Ruddlesden-Popper Ba5Sn4O13, stress-free, space group I4/mmm, the ideal Ruddlesden-Popper cell's axes a ≤ b by DFT (PBEsol) (remark: the same calculation in PBEsol on the r2SCAN+rVV10 structure missed its lab check; its symmetry isn't settled) → optical permittivity along a 4.73, optical permittivity along b 4.73, optical permittivity along c 4.77
monoclinic zirconium oxide (P2$_{1}$/c), $\mathrm{Cl_{O}}$–$\mathrm{Ca_{Zr}}$ center, charge -2, spin 1/2, on the O site with 3 Zr at a mean 2.09 Å, about C1 symmetry, nucleus: Zr with 7 O at 2.06 to 2.29 Å, 5.56 Å from the atom with the most spin by DD-PBE0 on HSE06 geometries → net spin on the atom (in its Voronoi cell) 0.005 electrons